DFT results

Task: estimate the hybrid DFT (HSE06) result for Ir1 P2(010) in P2_1/c (thickness t = 11.6 Å).
Answer: calculated smallest direct gap 0.749 eV

Q: What does MACE-MPA-0 (machine-learned potential) give for KFeAs in P4/nmm?
A: The Voigt–Reuss–Hill shear modulus is 8.85 GPa, the Young's modulus E in the Hill approximation is 22.88 GPa, the C11 is 56.30 GPa, the C12 is 13.64 GPa, the C13 is 7.82 GPa and the C33 is 18.65 GPa.

Task: estimate the SevenNet-0 (machine-learned potential) result for a neutral native As interstitial (As_i) in As2 Zn1 in I4_122 (supercell of 24 atoms, under arsenic-rich conditions).
Answer: formation enthalpy 0.61 eV

Task: estimate the DFT-PBEsol result for a Mn-on-Ru substitution (Mn_Ru) in Heusler VRu2Ga (substitution level 1/16).
Answer: substitutional energy 0.54 eV